DFT results

Within r²SCAN, a neutral Zn vacancy (V_Zn) in ZnCr₂Te₄ (Fd-3m) (28-atom simulation cell) is found to have a N(E) within ~0.4 eV of E_F of 0.269 states/eV per atom, a spin polarization around the Fermi energy of 35.64 %, a net magnetic moment of the simulation cell (spin only) of 22.89 μB and a maximum local spin moment of 3.274 μB.
CaBe₂P₂ (P-3m1) was studied in HSE, where its formation energy equals -0.81 eV atom⁻¹.
Within r²SCAN, a substitutional Zn impurity at the Ni site (Zn_Ni) (site 1 of 3) in Fe₃Co₄Ni₅ (P2/m) (1 in every 10 substituted) is found to have a ΔE_sub of 0.18 eV.
The (110) surface of LaYAgZn (F-43m) (7.7 Å film) was studied in GGA-PBEsol, where its N(E) within ~0.2 eV of E_F equals 1.150 states/eV per atom.
Cs₄CrSeS₃ (Cm) was studied in GGA-PBEsol, where its maximum local spin moment equals 1.880 μB and its alloy formation enthalpy from the I-42m parent compounds Cs₄CrSe₄ and Cs₄CrS₄ equals 0.244 meV per atom.
Within r²SCAN, a slab cut parallel to the (001) plane of HfSnO₄ (around 10 Å in thickness, indices relative to the ordered structure's axes, outermost O exchanged for Se) is found to have an ionization potential of 6.68 eV.
The (11-20) facet of FeCo₃ (R-3m) (3.7 Å thick layer) was studied in HSE (remark: doubtful), where its work function equals 4.13 eV.
Within LDA, the (100) facet of MoCoP (Pnma) (8.6 Å thick layer) (remark: doubtful: it includes the strain energy of another functional's geometry) is found to have a surface formation energy of 3.48 J/m^2.